First-principles data

PBEsol gives SrCa3Se8 (space group P2) a bulk elastic modulus of 45 GPa.
LDA gives NaSbSe2 (space group R-3m) a V/N of 24.4 Å³/atom.
PBEsol predicts that CuBi3O6 (space group P2/m) (remark: doubtful) has a static k value of 45.6.
r2SCAN predicts that Ca6PtAg (space group Amm2) (+2.25% uniaxial strain along [010]) has a V/N of 32.5 Å³/atom.
LDA predicts that Pb7SnS8 (space group P4/mmm) has a computed band-gap energy of 0.00 eV.
r2SCAN gives BaAu2P4 (space group I4/mmm) a room-temperature resistivity of 130.1 uOhm cm.
PET-OMat-S (machine-learned potential) predicts that CdSnZn2Te4 (space group C2/m) has an enthalpy of formation of -0.24 eV/atom.
HSE06 gives zirconium monosulfide (ZrS) (space group P4/nmm) (remark: doubtful) an average vF of 5.099 10⁵ m/s.